formula	symmetry	system	method	calculated largest spacing between adjacent energy levels near the Fermi level [eV]	calculated energy gap between occupied and unoccupied states [eV]	experiment
MoSe$_2$	-	neutral selenium vacancy defect (Vac$_\text{Se}$) in a sheet, 36-atom supercell	DFT-LDA	1.116	1.116	-
InF$_3$	R$\bar{3}$c	-	rVV10	4.077	4.077	band gap 8.2 eV
Sc$_2$TiSiO$_7$	Cm	-	DFT (PBEsol)	4.133	4.133	-
InAlO$_3$	R32	-	vdW-DF-cx	2.241	2.241	-